Simulation summary

amorphous SiO2 with 4.1 OH per nm², reaction O-[C8H11O2Si]* + Ru(EtCp)2 → O-Ru(EtCp)* + [C8H11O2Si]EtCp (Ru(EtCp)2 = bis(ethylcyclopentadienyl)ruthenium) at a full inhibitor layer of trimethoxy(phenyl)silane (bound by SiPh(OMe)3 + H* → SiC8H11O2* + CH4O; 2.1 per nm²), 1.45 nm² cell, gas at 10 Pa; transition-state theory on r²SCAN+rVV10 (remark: not checked against measurements; a higher saddle may lie on the way; from a constrained structure, not a true saddle; one patch of a glass that a learned potential made; the slab has a lower form; with estimated vibrations); log10 of the prefactor of the reaction from the adsorbed state in s⁻¹ (250 °C): 11.1; log10 of the rate constant of the reaction from the adsorbed state in s⁻¹ (250 °C): -26.8
bare W(110), reaction [C3H8N]* + HfCp(NMe2)3 → NMe2* + [C3H8N]Hf(C5H5)(NMe2)2* (HfCp(NMe2)3 = (cyclopentadienyl)tris(dimethylamido)hafnium) at a full inhibitor layer of trimethylamine (bound by NMe3 → C3H8N* + ½ H2; 3.4 per nm²), less one molecule per cell,, 1.48 nm² cell, gas at 10 Pa; transition-state theory on r²SCAN+rVV10 (remark: not checked against measurements; with estimated vibrations); log10 of the prefactor of the reaction from the adsorbed state in s⁻¹ (250 °C): 8.2; log10 of the rate constant of the reaction from the adsorbed state in s⁻¹ (250 °C): -18.3